DFT results

## In$_{2}$SiF$_{6}$ (space group P$\bar{3}$m1, No. 164)
r2SCAN results
density: 4.43 g/cm³

## Pd$_{3}$PtIn$_{2}$ (space group Cmmm, No. 65)
r2SCAN results
plasma frequency: 4.80 eV
rms Fermi velocity: 6.90 ×10⁵ m/s
resistivity times mean free path: 15.5 ×10⁻¹⁶ Ω m²
lowest plasma frequency: 4.15 eV
highest plasma frequency: 5.70 eV
resistivity times mean free path along best axis: 11.7 ×10⁻¹⁶ Ω m²